formula; space group; case; functional; result
KNiIrF6; Imma; 193Ir Mössbauer spectrum; r2SCAN; Ir isomer shift relative to Ir metal -2.90 mm/s
SrIrZn3; C2/m; 193Ir nuclear gamma resonance (NGR) spectrum; r2SCAN; Ir isomer shift relative to Ir metal 0.36 mm/s
Hf2MnIr; Fm-3m; 193Ir nuclear gamma resonance (NGR) spectrum; r2SCAN; "Ir isomer shift relative to Ir metal 1.72 mm/s; Ir quadrupole splitting 0.00 mm/s"
VNi4Ir; C2/m; 193Ir nuclear gamma resonance (NGR) spectrum; r2SCAN; Ir isomer shift relative to Ir metal 1.37 mm/s
Sc2IrSi; P21/m; 193Ir Mössbauer spectrum; r2SCAN; Ir isomer shift relative to Ir metal 1.40 mm/s
LuIrGe; Pnma; 193Ir nuclear gamma resonance (NGR) spectrum; r2SCAN; Ir isomer shift relative to Ir metal -0.02 mm/s
SrIrGe; P-6m2; 193Ir Mössbauer spectrum; r2SCAN; Ir isomer shift relative to Ir metal 0.97 mm/s
IrGe; P63/mmc; 193Ir Mössbauer spectrum; r2SCAN; Ir isomer shift relative to Ir metal -0.14 mm/s